[MACE-MPA-0 (machine-learned potential)] GaAl3O6 (R-3, No. 148), R-3 site ordering, fraction of unlike pairs = 12%: relative energy E_rel (reference: R3 ordering) = 2.714 meV/atom
[PBE+D3(BJ)] InGa3O6 (R32, No. 155) (remark: doubtful: it includes the strain energy of another functional's geometry): relative energy E_rel (reference: R3 ordering) = 27.32 meV/atom
[vdW-DF-cx] Sc3GaO6 (R32, No. 155), R32 site ordering, fraction of unlike pairs = 38% (remark: doubtful: it includes the strain energy of another functional's geometry): relative energy E_rel (reference: R3 ordering) = -0.227 meV/atom
[r2SCAN+D3(BJ)-ATM] In3GaO6 (R-3, No. 148), R-3 site ordering, fraction of unlike pairs = 50%: relative energy E_rel (reference: R3 ordering) = 8.432 meV/atom
[SCAN] ScIn2GaO6 (R-3, No. 148), R-3 site ordering, fraction of unlike pairs = 100% (remark: doubtful: it includes the strain energy of another functional's geometry): relative energy E_rel (reference: R3 ordering) = 4.232 meV/atom
[optB86b-vdW] TlInV2O6 (R-3, No. 148), R-3 site ordering, fraction of unlike pairs = 0% (remark: doubtful: it includes the strain energy of another functional's geometry): relative energy E_rel (reference: R3 ordering) = 13.60 meV/atom
[SCAN] Li2SbAsO6 (R-3, No. 148), R-3 site ordering, fraction of unlike pairs = 0%: relative energy E_rel (reference: R3 ordering) = 26.86 meV/atom
[GFN1-xTB (tight binding)] Ga3ScO6 (R32, No. 155): relative energy E_rel (reference: R3 ordering) = 116.6 meV/atom